Simulation summary

layered hexagonal ZnO co-doped with 16.7 cat% Li and 16.7 cat% In, held flat, relaxed lattice parameters and positions (zero stress), one Zn32Li8In8O48 SQS, no configurational averaging | r2SCAN+rVV10 | effective coordination of Zn atoms: 4.2 | average bond distance of Zn to its bonded neighbors: 2.019 Å | effective coordination of Li atoms: 4.1 | average bond distance of Li to its bonded neighbors: 2.043 Å | effective coordination of In atoms: 4.8 | average bond distance of In to its bonded neighbors: 2.104 Å
wurtzite ZnO with Y on 12.5% of the cation sites and compensating vacancies on 6.25% of the cation sites, stress-free, one quasi-random Zn39Y6O48 cell | r2SCAN+rVV10 | effective coordination of Zn atoms: 3.9 | average bond distance of Zn to its bonded neighbors: 1.968 Å | effective coordination of Y atoms: 4.5 | average bond distance of Y to its bonded neighbors: 2.203 Å | effective coordination of O atoms: 3.6 | average bond distance of O to its bonded neighbors: 1.986 Å